DFT results

* CdIn5Al2Sb8 (space group C2), near pair: MS1 calculated largest energy gap near the Fermi level 0.219 eV, calculated gap between the highest occupied and lowest unoccupied levels 0.000 eV
* FrK2NbO4 (space group I-42m): r2SCANh calculated largest energy gap near the Fermi level 5.021 eV, calculated gap between the highest occupied and lowest unoccupied levels 5.021 eV
* Cd3SSe2 (space group P31m), tellurium incorporated on the selenium sublattice (site 2 of 2), site fraction 1/12: RS-DDH calculated largest energy gap near the Fermi level 1.655 eV, calculated gap between the highest occupied and lowest unoccupied levels 1.655 eV
* SnGeTe2 (space group Pm): vdW-DF-cx calculated largest energy gap near the Fermi level 0.362 eV, calculated gap between the highest occupied and lowest unoccupied levels 0.362 eV
* CsLi2Sb (space group Pmmn), Bi substituting for Sb, 1 in 8: HISS calculated largest energy gap near the Fermi level 1.560 eV, calculated gap between the highest occupied and lowest unoccupied levels 1.560 eV
* Rb3CrO8 (space group I-42m): PBEsol calculated largest energy gap near the Fermi level 1.636 eV, calculated gap between the highest occupied and lowest unoccupied levels 1.636 eV
* ferroelectric orthorhombic ZrO2, tin incorporated on the zirconium sublattice, site fraction 1/8: DD-r2SCANH calculated largest energy gap near the Fermi level 6.176 eV, calculated gap between the highest occupied and lowest unoccupied levels 6.176 eV [experimental value: ZrO2 (phase not stated): band gap 5.8 eV (gate oxide)]
* Zr3S2Se4, neutral antisite sulfur on the selenium sublattice (site 2 of 2) in a sheet, 27 atoms per supercell: r²SCAN calculated largest energy gap near the Fermi level 1.054 eV, calculated gap between the highest occupied and lowest unoccupied levels 1.054 eV
* zinc-blende MgSe: LDA calculated largest energy gap near the Fermi level 2.304 eV, calculated gap between the highest occupied and lowest unoccupied levels 2.304 eV [experimental value: band gap 4.05 eV (zinc blende, 300 K)]
* Y3ScO6 (space group Cmc2_1), neutral vacant scandium site, 40 atoms per supercell: r²SCAN calculated largest energy gap near the Fermi level 3.851 eV, calculated gap between the highest occupied and lowest unoccupied levels 0.557 eV
* coesite (SiO2), selenium incorporated on the silicon sublattice (site 2 of 2), site fraction 1/8: HSE12s calculated largest energy gap near the Fermi level 5.755 eV, calculated gap between the highest occupied and lowest unoccupied levels 5.755 eV [experimental value: undoped SiO2 (phase not stated): band gap 9.0 eV (300 K)]
* WO3 (space group P4/nmm), Fe substituting for W, 25% Fe: DD-RSH-CAM (remark: doubtful) calculated largest energy gap near the Fermi level 0.735 eV, calculated gap between the highest occupied and lowest unoccupied levels 0.735 eV [experimental value: undoped WO3 (phase not stated): band gap 2.8 eV (orthorhombic)]